Simulation summary

Task: estimate the r²SCAN+rVV10 result for BiCu(CO3)2 [P-1].
Answer: volume 13 Å³ per atom

Task: estimate the r²SCAN+U result for SrMnGa$_2$O$_6$ [P4$_2$/mmc].
Answer: computed least direct gap 1.97 eV

Task: estimate the r²SCAN+U result for Co2FeOsO6 [R3].
Answer: shear modulus 78 GPa and Young's modulus 208 GPa

Task: estimate the r²SCAN+rVV10 result for ScCr$_3$Te$_6$ [P$\bar{3}$1c].
Answer: energy of formation -0.7 eV per atom